Simulation summary

We ran DFT (r2SCAN) on CuIrRuSi [F-43m] and found that its interband contribution to ε_2 at 0.5 eV is 63, its interband contribution to ε_2 at 0.75 eV is 28, its interband contribution to ε_2 at 1 eV is 24, its interband contribution to ε_2 at 1.25 eV is 18, its interband contribution to ε_2 at 1.5 eV is 18 and its interband contribution to ε_2 at 2 eV is 12.